Computed values

[r2SCAN+rVV10] amorphous SiO2, one CO molecule, at one cell's bottleneck, in a ring of 9 Si and 9 O atoms, centred 2.25 Å from the nearest atom of the undisturbed glass, closest contact C to O 2.56 Å (remark: not checked against measurements; a learned potential made the glass): bottleneck energy of the easiest permeation path through the glass, relative to the permeant in vacuum = 0.74 eV, diffusion energy barrier ΔE_diff (top of the easiest pathway through the glass, with the lowest-energy site as zero) = 1.08 eV, zero-point contribution to the permeation barrier = 0.05 eV
[rev-vdW-DF2 on r2SCAN+rVV10 geometries] amorphous silicon oxycarbide with 9% C and no H (modelled as Si42C10O64), one Ar atom, at one cell's bottleneck, in a ring of 9 Si and 9 O atoms, centred 2.46 Å from the nearest atom of the undisturbed glass, closest contact Ar to O 2.61 Å (remark: not checked against measurements; the glass is a bond-switching model): bottleneck energy of the easiest permeation path through the glass, relative to the permeant in vacuum = 0.68 eV, diffusion energy barrier ΔE_diff (top of the easiest pathway through the glass, with the lowest-energy site as zero) = 0.95 eV
[r2SCAN+rVV10] hydrogenated amorphous silicon carbide (a-SiC:H, 42 at.% H, Si40C44H60 cell), one Ar atom, in the limiting constriction of one cell, whose centre lies 1.6 Å from the nearest atom of the undistorted network, shortest contact 2.02 Å for Ar···H (remark: not checked against measurements; the glass is a bond-switching model): bottleneck energy of the easiest permeation path through the glass, relative to the permeant in vacuum = 1.36 eV, diffusion energy barrier ΔE_diff (top of the easiest pathway through the glass, with the lowest-energy site as zero) = 1.30 eV, zero-point contribution to the permeation barrier = 0.03 eV
[r2SCAN+rVV10] porous carbon-doped oxide (SiCOH) with a methyl-to-silicon ratio of 2:3 (Si27C18O45H54 supercell), one CO2 molecule, in the limiting constriction of one cell, whose centre lies 2.5 Å from the nearest atom of the undistorted network, shortest contact 2.64 Å for O···H (remark: not checked against measurements; the glass is a bond-switching model; one of the path's saddles is unconfirmed, so the barrier may be too low): bottleneck energy of the easiest permeation path through the glass, relative to the permeant in vacuum = -0.27 eV, diffusion energy barrier ΔE_diff (top of the easiest pathway through the glass, with the lowest-energy site as zero) = 0.14 eV, zero-point contribution to the permeation barrier = 0.01 eV